DFT results

At the HSE level, a Sc dopant on an Y site (ScY) in YPtCuGa₂ (#129) (1 of 6 replaced) shows a mean density of states in a window of roughly ±0.4 eV centred on EF of 0.429 states/eV per atom.
According to GGA-PBEsol, LiWF₆ (#225) has a unit-cell edge length a of 7.828 Å.